r2SCAN meta-GGA run on Ti2CN in I4_1/amd, vacancy-mediated Cd diffusion, ordered-alloy cell, substitutional defect at Ti as a complex with a Ti monovacancy finished: cadmium Bader net charge in the minimum-energy state = 0.97 e, local magnetic moment on Cd in the most stable configuration = 0 Bohr magnetons, defect-induced volume change upon relaxation, lowest-energy state = 5.6 Å³, shortest Cd–C interatomic distance in the most stable configuration = 2.18 angstrom, shortest Cd–N interatomic distance in the most stable configuration = 2.22 angstrom
r2SCAN meta-GGA run on Rh in Fm-3m, vacancy-mediated Cd diffusion, substitutional on the Rh site, paired with V_Rh finished: Bader atomic charge of cadmium in the transition-state configuration = 0.46 e, transition-state cadmium magnetic moment = 0 Bohr magnetons, saddle-point relaxation volume = 2.9 Å³, shortest Cd-Rh interatomic distance at the saddle point = 2.68 angstrom
r2SCAN meta-GGA run on AlSc in Pm-3m, Cd replacing Sc finished: net Bader charge of cadmium = -0.55 e, local magnetic moment on Cd = 0 Bohr magnetons, Ω_rel = -0.3 Å³, d_min(Cd-Al) = 2.94 angstrom, d_min(Cd-Sc) = 3.28 angstrom
r2SCAN meta-GGA run on zinc blende CdTe in F-43m, vacancy-P pair (V(Te)–P(Te)), in the q = +1 charge state finished: QTAIM charge of a single Cd atom 2.0 Å away from the defect centre = 0.56 e, average net Bader charge of 2 cadmium atoms at a distance of 3.4 Å from the defect centre = 0.61 e, average net Bader charge of 2 tellurium atoms at a distance of 4.0 Å from the defect centre = -0.58 e, average net Bader charge of 2 cadmium atoms at a distance of 4.2 Å from the defect centre = 0.56 e, QTAIM charge of a single Cd atom 4.7 Å away from the defect centre = 0.60 e, QTAIM charge of a single Te atom 5.2 Å away from the defect centre = -0.59 e